Computed values

Crystal	Symmetry	System	experiment	Functional	Remark	Energy of formation [eV/atom]
hexagonal ZrWGe2	P-6m2, no. 187	-	-	r2SCAN+SOC	-	-0.1
orthorhombic K2Cs2H3Br	Pmmm, no. 47	-	-	vdW-DF3-opt2	-	-0.6
tetragonal Cd2GeTe4	I-4, no. 82	-	-	WC	-	-0.2
CuPt-ordered Ga2AsSb	R3m	-	-	PET-OMAD-S (machine-learned potential)	-	-0.2
monoclinic PtHfSr2O6	C2/m, no. 12	-	-	MACE-MPA-0 (machine-learned potential)	-	-2.6
orthorhombic In3Ir3ZrHf2Mg3	Imm2, no. 44	-	-	MACE-MPA-0+D3(BJ) (machine-learned potential)	-	-0.5
monoclinic Sn5Ge4Pb3	Cm, no. 8	-	-	DFT-PBEsol	-	0.2
monoclinic ordered Hg0.75Zn0.25Se0.25Te0.75	Cm, no. 8	-	-	DFT-PBEsol	-	-0.2
tetragonal Ga2CuLiSe4	I-4, no. 82	-	-	r2SCAN+D4	doubtful: it includes the strain energy of another functional's geometry	-0.8
rhombohedral SnCu5	R32, no. 155	-	-	DFT-PBEsol	-	0.0
monoclinic ZnCdMgTe2Se	C2, no. 5	-	-	DFT-PBEsol	-	-0.6
orthorhombic InAuCo	Imma, no. 74	-	-	BLYP	-	0.1
orthorhombic LiCuPt2	Pmmm, no. 47	-	-	DFT-r2SCAN	-	-0.3
monoclinic ordered Mg0.5Hg0.5Te0.25Se0.75	Cm, no. 8	-	-	DFT-PBEsol	-	-0.6
ZrCuGa	F-43m	-	-	DFT-PBEsol	-	-0.4
full-Heusler Rh2MnSb	Fm-3m, no. 225	-	-	optB86b-vdW	-	-0.2
TiV2Si2C5	P3m1	-	-	DFT-HSE06	-	-0.1
Hg4Mg3Se2Te5	R3m	-	-	DFT-r2SCAN	-	-0.6
tetragonal Re3Ti5	P4/mmm, no. 123	-	-	r2SCAN-L	-	-0.3
tetragonal In2S2Te	I41md, no. 109	-	-	DFT (LDA)	doubtful: it includes the strain energy of another functional's geometry	-0.5
orthorhombic ordered InSe0.5S0.5	Pmn21, no. 31	-	-	DFT-r2SCAN	-	-0.7
cubic ZrSi	Fm-3m, no. 225	-	ZrSi (orthorhombic): formation enthalpy -35.4 kcal/mol	DFT-PBEsol	-	-0.7
orthorhombic TiYB4	Pmma, no. 51	2 + 2 superlattice	-	MS2	doubtful: it includes the strain energy of another functional's geometry	-0.7
tetragonal InPO4	I41/amd, no. 141	-	-	DFT-PBEsol	-	-2.0
trigonal Ba2CN2F2	P-3m1, no. 164	-	-	revTPSS	-	-2.2
Sc2AuGa3	P3m1	-	-	DFT-r2SCAN	-	-0.7
hexagonal NbS	P-6m2, no. 187	-	-	PET-OMAD-S (machine-learned potential)	-	-1.1
orthorhombic FePtIrTi	Pmmm, no. 47	-	-	LAK	doubtful: it includes the strain energy of another functional's geometry	-0.7
hR24-WB3	-	-	-	DFT-PBEsol	-	-0.3
RuPtNi2Ge2	P4mm	-	-	DFT-r2SCAN	-	-0.3
CuAl4	R-3m	-	-	SevenNet-l3i5 (machine-learned potential)	-	-0.1
orthorhombic MgBa2O3	Immm, no. 71	-	-	DFT-PBEsol	-	-2.4